Simulation summary

(101)-oriented alpha-cristobalite SiO2 with 4.9 Q3 Si-OH surface sites per nm², band of the O-H stretch of weakly hydrogen-bonded OH bonded to Si (the lower in wavenumber of 2 such; one mode per cell) at the reacting site before the step Hf-O-H* + TiCl4 → Hf-O-TiCl3* + HCl (earlier: HfCl4 binds at O-H and loses Cl as HCl, then H2O replaces the grafted group's Cl with OH, releasing HCl (three times)), 1.6 nm² cell by r²SCAN+rVV10 (remark: not checked against measurements) -> integrated IR absorption intensity per cell, polarised along the surface normal 16 km/mol